DFT results

Within r2SCAN, the Ho-Co-Cd compound Ho4CoCd (space group F-43m, no. 216) is found to have a mean Bader basin volume (Ho) of 22.1 Å³, a mean Bader basin volume (Co) of 26.6 Å³ and a mean Bader basin volume (Cd) of 30.6 Å³.